Calculated properties

Within LDA on r2SCAN+rVV10 geometries, a freestanding (011)-oriented HfO2 thin film 8 cation layers thick, cut from the ferroelectric orthorhombic Pca2_1 phase (polar axis c, with 1 × (O replaced by N on the positive face and H⁺ added on the negative face) per 37 Å² cell) (remark: not checked against measurements; the bare film is only metastable) is found to have a reaction energy ΔEr of the bare film with NH3, releasing H2O, per pair of charges placed on the faces (negative if exothermic) of 0.201 eV. a free-standing (101) film of 8 cation layers cut from polar orthorhombic (Pca21) ZrO2 (polar axis c, at +1.5% biaxial strain, with 1 × (OH⁻ added on the positive face and H⁺ added on the negative face) per 38 Å² cell) was studied in r2SCAN on r2SCAN+rVV10 geometries (remark: not checked against measurements; the bare film is only metastable), where its H2O adsorption energy per pair of charges placed on the faces, relative to the clean slab (negative if exothermic) equals -2.941 eV.